{"formula": "a Ge dangling bond (backed by three Ge) with added H near the interface of Al2O3 on Ge(001)", "case": "0.5 Å into the Ge from interface 2, the lower (001) face of Ge against Al2O3", "xc": "r²SCAN", "remark": "one site in one model; a lower structure may be missing; not checked against measurements", "binding energy Eb (> 0 if bound) with respect to the H interstitial 6.8 Å deep in Ge, for EF at the Ge VBM [eV]": 1.90, "BE vs. interstitial H at depth 6.8 Å in Ge (EF at Ge midgap, positive = bound) [eV]": 1.90, "binding energy relative to interstitial H at a depth of 6.8 Å in the Ge (positive if bound) with the Fermi level at the Ge conduction band minimum [eV]": 1.72}